Relaxed structures from a DFT study of interstitial H near the interface of amorphous Al2O3 on ZnO(11-20)

They can include metastable forms and reference structures, such as a clean host or a free molecule. Learned potentials proposed many of the starting structures, and made any amorphous part.

A periodic cell (Al100HO278Zn128, charge +1), relaxed in HSE06:
507
Lattice="11.2082 10.4233 0 -11.2082 10.4233 0 0 0 24.4161" pbc="T T T"
Zn -3.672 13.13 0.243
Zn 7.533 13.132 0.243
O -7.263 7.173 0.497
O 3.946 7.167 0.498
O -1.541 1.75 0.571
Zn 3.834 5.161 0.597
O 7.554 10.049 0.585
O -3.656 10.051 0.58
Zn -1.663 10.212 0.576
Zn 9.548 10.216 0.579
O -1.558 12.171 0.573
Zn 3.836 15.591 0.609
O -3.654 4.607 0.712
O 1.861 4.634 0.737
O -3.651 15.033 0.706
O 1.861 15.066 0.74
Zn 1.854 2.627 0.77
O -1.74 7.293 0.817
Zn -3.582 7.934 0.803
Zn 1.995 7.922 0.762
Zn 7.627 7.934 0.805
O -9.207 9.828 0.813
O 2.002 9.82 0.805
O -7.431 12.515 0.819
O 3.776 12.514 0.835
Zn 1.854 13.056 0.771
O -1.738 17.723 0.819
Zn 1.998 18.355 0.768
Zn -1.898 5.258 0.91
Zn -7.461 10.506 0.908
Zn 3.745 10.504 0.917
Zn -1.897 15.685 0.909
Zn 4.827 7.815 2.246
O -4.499 12.512 2.195
O 6.712 12.51 2.205
Zn -0.869 12.956 2.243
Zn -0.869 2.533 2.251
O 4.724 4.657 2.275
Zn -4.571 5.207 2.257
O -4.529 7.21 2.344
O 6.682 7.21 2.347
Zn -6.383 7.818 2.251
O -6.344 9.808 2.328
O -0.83 9.783 2.331
O 4.867 9.805 2.33
O 10.378 9.787 2.335
Zn -10.179 10.418 2.349
Zn 1.029 10.413 2.34
Zn -4.489 10.559 2.29
Zn 6.722 10.558 2.294
O 4.724 15.081 2.286
Zn -4.571 15.629 2.251
O 1.034 1.985 2.377
O -0.81 4.534 2.358
O 1.117 7.189 2.416
Zn -0.737 7.826 2.414
O 1.033 12.405 2.374
Zn -6.341 13.11 2.379
Zn 4.872 13.112 2.389
O -0.808 14.959 2.357
O 1.119 17.617 2.421
Zn -0.736 18.254 2.417
Zn 1.028 5.234 2.455
Zn 1.029 15.662 2.459
O -1.737 1.973 3.929
O -3.63 4.603 3.927
Zn 3.865 5.234 3.943
O -7.303 7.216 3.904
O 3.906 7.214 3.897
O -3.604 9.801 3.895
O 7.608 9.799 3.898
Zn -1.736 10.415 3.95
O -7.314 12.401 3.938
O -1.74 12.395 3.917
Zn -3.603 13.053 3.852
Zn 7.608 13.052 3.862
O -3.627 15.028 3.922
Zn 2.015 2.581 3.978
O 2.013 4.565 3.998
Zn -1.755 5.176 3.987
O -1.726 7.161 3.985
Zn -3.594 7.813 3.959
Zn 2.038 7.841 4.009
Zn 7.618 7.812 3.962
O -9.19 9.817 3.986
O 2.023 9.813 3.976
Zn -7.312 10.414 3.951
Zn 3.899 10.413 3.951
Zn 9.475 10.416 3.957
O 3.901 12.401 3.953
Zn 2.021 13.005 3.964
O 2.016 14.988 3.998
Zn -1.753 15.601 3.984
Zn 3.869 15.66 3.956
O -1.721 17.586 3.991
Zn 2.039 18.269 4.016
Zn -0.79 2.571 5.55
Zn 4.835 7.799 5.54
Zn -4.509 10.407 5.538
Zn 6.709 10.407 5.54
O -4.508 12.39 5.509
O 6.708 12.389 5.527
Zn -0.787 12.995 5.53
Zn -4.525 15.62 5.549
O 1.084 1.962 5.603
O -0.79 4.552 5.59
O 4.809 4.576 5.55
Zn -4.526 5.198 5.554
Zn 1.077 5.18 5.619
O -4.514 7.177 5.589
O 1.093 7.163 5.61
O 6.7 7.179 5.596
Zn -6.378 7.802 5.552
Zn -0.782 7.784 5.591
O -6.379 9.779 5.561
O -0.79 9.768 5.572
O 4.84 9.777 5.558
O 10.418 9.772 5.581
Zn -10.13 10.406 5.599
Zn 1.078 10.398 5.586
O 1.086 12.378 5.584
Zn -6.377 13.014 5.556
Zn 4.84 13.016 5.57
O -0.784 14.977 5.586
O 4.807 14.999 5.567
Zn 1.081 15.612 5.615
O 1.098 17.593 5.621
Zn -0.779 18.212 5.597
Zn -3.568 12.983 7.131
Zn 7.65 12.985 7.147
O -1.691 1.931 7.198
Zn 2.029 2.563 7.222
O -3.582 4.54 7.159
O 2.022 4.545 7.231
Zn -1.707 5.15 7.226
Zn 3.888 5.167 7.183
O -1.706 7.133 7.211
O -7.3 7.161 7.187
O 3.904 7.152 7.167
Zn -3.572 7.772 7.206
Zn 2.03 7.77 7.223
Zn 7.64 7.775 7.216
O -3.576 9.749 7.153
O -9.188 9.766 7.212
O 2.035 9.753 7.195
O 7.645 9.754 7.159
Zn -7.315 10.388 7.174
Zn -1.711 10.367 7.211
Zn 3.905 10.385 7.165
Zn 9.515 10.373 7.227
O -1.699 12.349 7.165
O -7.306 12.37 7.172
O 3.916 12.37 7.199
Zn 2.044 12.995 7.178
O -3.577 14.967 7.154
O 2.029 14.972 7.223
Zn -1.705 15.581 7.219
Zn 3.895 15.605 7.203
O -1.7 17.565 7.222
Zn 2.038 18.212 7.234
Zn -0.75 2.52 8.82
O -0.772 4.502 8.845
O 4.838 4.532 8.799
Zn -4.505 5.156 8.771
Zn -0.753 7.735 8.811
Zn 4.836 7.747 8.778
Zn -6.356 7.772 8.803
O -6.366 9.747 8.778
O -0.775 9.715 8.838
O 4.853 9.745 8.78
Zn -4.487 10.344 8.793
Zn -10.118 10.379 8.837
Zn 1.071 10.364 8.793
Zn 6.751 10.37 8.784
O -4.477 12.328 8.766
O 1.126 12.347 8.809
O 6.741 12.345 8.799
Zn -0.757 12.948 8.771
Zn -6.338 12.972 8.769
Zn 4.884 12.991 8.796
O -0.759 14.927 8.833
O 4.827 14.966 8.833
Zn -4.503 15.585 8.766
Zn 1.099 15.584 8.846
Zn -0.747 18.185 8.819
O 1.134 1.938 8.874
Zn 1.098 5.121 8.871
O -4.487 7.134 8.857
O 1.118 7.112 8.859
O 6.72 7.148 8.874
O 10.432 9.738 8.867
O 1.125 17.563 8.874
O -3.561 4.493 10.348
Zn 3.785 10.443 10.319
O -3.548 14.905 10.329
Zn 3.901 5.089 10.426
O -7.253 7.126 10.441
O -1.653 7.073 10.434
O 3.94 7.069 10.409
Zn 2.088 7.718 10.439
O -9.175 9.726 10.419
O -3.528 9.677 10.373
O 2.011 9.695 10.388
O 7.652 9.7 10.414
Zn -7.315 10.378 10.38
O -1.665 12.239 10.387
O -7.226 12.367 10.409
O 3.964 12.38 10.444
Zn -3.52 12.924 10.355
Zn 7.709 12.937 10.395
Zn 2.093 13.023 10.361
O -1.65 17.497 10.432
O -1.641 1.842 10.46
Zn 2.102 2.528 10.497
O 2.022 4.525 10.505
Zn -1.68 5.074 10.502
Zn -3.522 7.711 10.463
Zn 7.705 7.725 10.482
Zn -1.653 10.243 10.535
O 2.031 14.989 10.478
Zn -1.677 15.504 10.484
Zn 3.918 15.57 10.473
Zn 2.092 18.188 10.461
Zn 9.538 10.269 10.564
H 5.616 9.293 10.671
O 5.141 9.48 11.495
O -6.284 9.738 11.933
Zn -0.676 12.806 11.944
Zn -0.581 2.375 12.028
Zn -4.428 5.088 12.021
O 1.219 12.235 11.991
Zn -4.392 15.471 12.018
O -0.688 4.355 12.091
Zn -0.738 7.619 12.082
Zn 4.876 7.584 12.079
Zn -6.336 7.748 12.077
Zn -4.392 10.221 12.083
Zn 1.207 10.229 12.12
O -4.399 12.257 12.054
O 6.767 12.278 12.089
Zn -6.317 12.904 12.081
O -0.678 14.773 12.077
O -6.31 14.935 12.098
O 4.883 14.942 12.139
Zn -0.752 18.051 12.089
O 1.299 1.784 12.162
Zn 1.157 5.088 12.242
O -4.472 7.077 12.25
O 1.238 7.182 12.237
O -0.67 9.61 12.206
Zn -10.027 10.236 12.165
Zn 6.799 10.296 12.234
Zn 4.859 12.908 12.152
Zn 1.134 15.585 12.2
O 1.216 17.608 12.244
O -0.721 20.026 12.228
O 6.756 7.026 12.259
O -3.198 4.158 13.143
O -3.166 14.538 13.14
O -1.963 6.528 13.227
O 8.033 9.244 13.242
O -3.103 9.269 13.195
O -8.544 9.42 13.227
O 2.755 9.438 13.186
O -1.962 16.924 13.222
O 2.456 14.647 13.339
O 2.466 4.158 13.405
O 3.752 6.757 13.429
O -7.472 12.025 13.392
O -1.868 11.953 13.422
O 9.292 11.966 13.427
O 3.585 12.092 13.424
Al -3.428 12.861 13.44
Al 2.052 12.931 13.428
O 3.755 17.228 13.426
Al -7.047 10.32 13.517
Al 7.769 12.907 13.458
Al 4.003 4.995 13.613
Al 7.866 7.528 13.605
Al -3.34 7.571 13.574
Al 2.324 7.78 13.551
Al 2.285 18.195 13.597
Al -1.542 4.835 13.655
Al -1.521 15.24 13.655
Al 3.985 15.475 13.661
Al 2.18 2.382 13.773
Al 9.568 9.935 13.932
Al -1.577 9.953 13.902
Al 3.737 10.521 14.203
O 0.239 5.551 14.345
O 0.571 2.867 14.376
O 5.424 10.141 14.372
O 0.639 13.288 14.377
O 0.22 15.952 14.37
O -5.652 9.986 14.458
O -0.134 0.26 14.622
O -0.031 10.711 14.599
O -1.192 8.371 14.84
O -4.394 12.417 14.829
Al -0.778 12.389 14.846
O 6.792 12.447 14.833
O -1.298 18.756 14.849
Al -0.822 1.95 14.852
O -6.282 14.628 14.865
O 4.89 14.602 14.885
O -1.69 3.717 15.08
Al -0.014 7.074 15.149
O 1.421 8.139 15.078
O -1.654 14.104 15.073
O 1.336 18.545 15.091
Al -0.083 17.484 15.157
Al 1.289 4.337 15.301
O 7.498 7.306 15.343
O -3.641 7.361 15.333
Al -4.389 10.684 15.382
Al 6.748 10.711 15.367
Al 1.294 14.748 15.365
O -2.613 10.389 15.517
O 8.513 10.398 15.517
O 2.752 5.538 15.713
Al 1.021 9.845 15.704
Al -10.238 9.859 15.719
O 2.612 10.71 15.652
O -8.803 10.795 15.729
O 2.776 15.965 15.665
O 2.522 2.981 15.781
Al -5.046 13.634 15.958
Al 6.157 13.66 15.963
O 2.445 13.444 16.058
Al 3.787 4.143 16.269
O -4.356 4.881 16.259
O -6.208 7.696 16.332
O 4.966 7.726 16.33
Al -2.18 7.839 16.262
Al 3.779 14.562 16.316
O -4.341 15.273 16.263
Al -2.257 18.214 16.287
Al 6.284 6.513 16.449
Al -4.845 6.566 16.42
O -1.094 1.825 16.607
O -0.874 6.675 16.628
O -1.032 12.249 16.605
O -0.925 17.085 16.648
Al -1.239 3.581 16.786
Al -1.247 14.001 16.796
O 0.359 4.373 16.867
Al -8.046 11.928 16.859
O -6.55 13.105 16.939
O 4.686 13.077 16.944
O 0.322 14.825 16.886
Al 3.441 6.736 16.982
O 6.294 10.508 17.049
Al 3.174 11.988 16.951
Al 3.458 17.159 16.975
O -4.844 10.485 17.063
Al -1.723 10.63 17.089
Al 9.429 10.611 17.083
O -0.051 9.761 17.198
O -0.138 20.164 17.209
O -3.923 13.164 17.352
O 7.279 13.193 17.358
O 4.562 5.38 17.468
O 4.514 15.778 17.506
Al -6.171 9.125 17.617
Al 5.016 9.124 17.649
O 1.731 6.821 17.717
O -2.432 8.81 17.691
O 8.682 8.8 17.676
O 1.737 17.222 17.713
O -7.258 10.494 17.837
Al -3.784 4.591 17.92
O 3.905 10.483 17.864
Al -3.79 14.991 17.923
Al 0.187 5.907 17.979
O -3.977 6.606 17.996
Al 0.174 16.342 17.99
O -4.02 17.007 18.01
O -2.013 4.451 18.141
Al -4.17 11.679 18.226
Al 7.009 11.697 18.215
O -2.029 14.855 18.153
O -7.34 7.906 18.386
O 3.871 7.889 18.413
O -9.047 12.028 18.439
O 2.136 12.004 18.484
O -2.513 11.171 18.612
O 8.656 11.164 18.614
O 2.782 4.161 18.866
Al -3.59 8.108 18.865
Al 7.578 8.091 18.873
Al -0.107 9.031 18.854
O 2.783 14.562 18.928
Al -0.106 19.468 18.857
Al 4.505 4.492 19.035
Al 1.328 3.054 19.109
O -0.511 7.308 19.121
Al 2.351 7.648 19.146
O -5.051 9.102 19.128
O 6.138 9.116 19.139
Al 1.321 13.482 19.141
Al 4.501 14.932 19.077
O -0.518 17.745 19.123
Al 2.353 18.077 19.13
Al 2.825 10.547 19.232
Al -8.366 10.561 19.179
O -4.952 14.584 19.232
O 6.261 14.615 19.238
O -9.573 9.25 19.282
O 1.628 9.235 19.312
O -0.342 2.396 19.353
O 0.393 4.753 19.396
O -0.344 12.821 19.366
O 0.382 15.181 19.408
Al -1.236 3.958 19.732
Al -1.242 14.381 19.743
O -4.907 11.892 19.909
O 6.282 11.911 19.908
Al -1.516 11.694 20.089
Al 9.682 11.696 20.072
O -0.815 9.957 20.183
O 10.385 9.963 20.184
O -2.562 2.788 20.294
O -2.561 13.204 20.308
Al -5.476 10.254 20.432
Al 5.734 10.269 20.447
O 2.182 6.64 20.486
O -3.041 7.742 20.488
O 8.15 7.738 20.49
Al -4.233 13.552 20.514
Al 6.976 13.567 20.509
O 2.184 17.073 20.48
Al -1.403 6.964 20.64
O -7.28 10.303 20.635
Al -1.411 17.394 20.64
Al 2.33 4.81 20.673
O 3.93 10.303 20.66
Al 2.331 15.236 20.695
O 4.193 4.737 20.776
O 4.195 15.166 20.813
O 1.769 3.05 20.875
O -1.728 5.237 20.892
O 1.747 13.479 20.91
O -1.739 15.667 20.892
O -4.323 4.378 21.803
O -0.169 7.641 21.758
O -4.564 9.65 21.819
O 6.648 9.657 21.827
O -4.329 14.798 21.797
O -0.174 18.068 21.757
Al -0.325 9.929 21.948
Al -0.329 20.367 21.946
O -1.065 1.187 21.955
O -9.819 10.585 22.009
O 1.392 10.577 22.012
O -1.065 11.597 21.962
Al 5.291 5.078 22.094
O -5.74 6.839 22.139
O 5.464 6.837 22.134
Al 1.608 7.103 22.136
Al -4.103 7.786 22.101
Al 7.102 7.785 22.104
Al 5.301 15.503 22.12
Al 1.607 17.541 22.128
Al 1.652 1.963 22.196
Al 1.648 12.377 22.216
Al -8.06 10.116 22.315
Al 3.147 10.109 22.338
O 1.834 5.284 22.363
O 1.835 15.726 22.374
Al -2.549 4.946 22.486
O -8.264 8.282 22.514
O 2.943 8.273 22.521
Al -2.553 15.372 22.487
O -7.899 11.995 22.697
O 3.306 11.99 22.717
O -2.725 6.79 22.763
O -2.726 17.217 22.766
O -2.409 3.313 23.099
O -2.403 13.74 23.097
Al -1.083 2.272 23.359
Al -6.624 7.927 23.39
Al 4.584 7.92 23.393
O -1.041 9.228 23.427
Al -1.085 12.689 23.363
O -1.046 19.661 23.422
O 0.682 2.737 23.492
Al -0.983 7.371 23.537
O 0.678 13.136 23.512
O -6.578 14.588 23.484
O 4.639 14.587 23.506
Al -0.986 17.805 23.536
O -0.897 5.333 23.58
O -6.687 9.812 23.555
O 4.522 9.805 23.566
Al -4.844 10.162 23.588
Al 6.364 10.159 23.596
O -5.079 11.995 23.616
O 6.126 11.992 23.628
O -0.893 15.765 23.582
Al -6.649 12.814 23.651
Al 4.558 12.812 23.667
Al 0.85 5.121 23.77
O 6.394 8.247 23.786
O -4.814 8.252 23.785
Al 0.852 15.577 23.781
O 0.878 7.006 23.9
O 0.876 17.452 23.901
